Computed values

formula; space group; functional; result
Ca9Ge3N2; P-3m1; r2SCAN; "mean Bader charge on calcium atoms 1.30 e; mean Bader charge on germanium atoms -2.40 e; mean Bader charge on nitrogen atoms -2.02 e"
tetragonal La2MnPd9 intermetallic; P4/mmm, no. 123; r2SCAN; "mean Bader charge on lanthanum atoms 1.47 e; mean Bader charge on manganese atoms 0.95 e; mean Bader charge on palladium atoms -0.43 e"
CaSc2S3; P-3m1; r2SCAN; "mean Bader charge on calcium atoms 1.46 e; mean Bader charge on scandium atoms 1.64 e; mean Bader charge on sulfur atoms -1.58 e"
trigonal barium cadmium rhenium oxide Ba3CdRe2O9; P-3m1, no. 164; r2SCAN; "mean Bader charge on barium atoms 1.60 e; mean Bader charge on cadmium atoms 1.37 e; mean Bader charge on rhenium atoms 2.51 e; mean Bader charge on oxygen atoms -1.24 e"
Li2PbCeBr8; P-1; r2SCAN+rVV10; "mean Bader charge on lithium atoms 0.90 e; mean Bader charge on lead atoms 1.22 e; mean Bader charge on cerium atoms 2.05 e; mean Bader charge on bromine atoms -0.63 e"
orthorhombic Ti2Cu2Ga3 intermetallic; Cmcm, no. 63; r2SCAN; "mean Bader charge on titanium atoms 1.17 e; mean Bader charge on copper atoms -0.39 e; mean Bader charge on gallium atoms -0.52 e"
cubic RhBi3 intermetallic; Im-3, no. 204; r2SCAN+rVV10; "mean Bader charge on rhodium atoms -0.56 e; mean Bader charge on bismuth atoms 0.19 e"
monoclinic Ba3Au2Bi4 intermetallic; C2/m, no. 12; r2SCAN+rVV10; "mean Bader charge on barium atoms 1.31 e; mean Bader charge on gold atoms -0.83 e; mean Bader charge on bismuth atoms -0.57 e"